Simulation summary

PBEsol predicts that Ru3Ir (Imm2) has a formation enthalpy of -0.04 eV/atom.